DFT results

* YIrIn (C2/m): GGA-PBEsol mean density of states in a window of roughly ±0.2 eV centred on E$_F$ 0.474 states/eV per atom, G$_{VRH}$ 31.53 GPa, isotropic Young's modulus in the Voigt–Reuss–Hill (VRH) scheme 84.53 GPa, ν$_{VRH}$ 0.340, polycrystalline longitudinal sound velocity 3.580 km s⁻¹, transverse elastic wave velocity in the polycrystal 1.761 km s⁻¹